DFT results

Compound, Theory, Remark, Hopping diffusion barrier in the second easiest direction [eV]
single P adatom on clean InAs(110), PBEsol, "the same calculation in r2SCAN+rVV10 missed its lab check on barriers; the adatom is metastable, as it's lower once it enters or rearranges the surface; it may sink or react before it hops", 0.993
isolated Ru atom on Co(0001) precovered with 1/4 monolayer of I, r2SCAN+rVV10, not checked against measurements; the search for paths was incomplete; the added element's arrangement is assumed, 0.355
"Sn/Si(100)-p(2×2) (single adatom, clean surface with buckled dimers)", HSE06//r2SCAN+rVV10, the same calculation in r2SCAN+rVV10 missed its lab check on barriers; probably depends on the cell's size; assumes that the spin changes freely along the path, 0.500
single Ir adatom on clean InP(110), PBEsol, "the same calculation in r2SCAN+rVV10 missed its lab check on barriers; the adatom is metastable, as it's lower once it enters or rearranges the surface; it may sink or react before it hops; it lies within the top layers, so is no ordinary adatom", 1.217